Computed values

According to RPBE, Mn substituting for Al at the Σ11 (113)[1-10] symmetric tilt grain boundary in L12 Al3Sc (0.9 solute atoms per nm²) (remark: not checked against measurements; the functionals disagree on the sign) has a minimum E_seg with respect to an equivalent bulk Al₃Sc site (negative if bound) of 0.04 eV.